Computed values

crystal	symmetry	theory	result
La12Co6Sn	Im-3	DFT (r2SCAN)	La-5d N(EF) per eV per La atom 0.54; La-4f N(EF) per eV per La atom 0.052; Co-3d N(EF) per eV per Co atom 0.49; Sn-5s N(EF) per eV per Sn atom 0.013; Sn-5p N(EF) per eV per Sn atom 0.18
CuMn4GaSe8	F-43m	DFT (r2SCAN)	electric field gradient Vzz at Cu 0.00 ×10²¹ V/m²; electric field gradient Vzz at Mn 0.50 ×10²¹ V/m²; (Vxx − Vyy)/Vzz at the Mn site 0.00; Mn NQCC (absolute value) 3.98 MHz; highest Mn NQR frequency 1.19 MHz; electric field gradient Vzz at Ga 0.00 ×10²¹ V/m²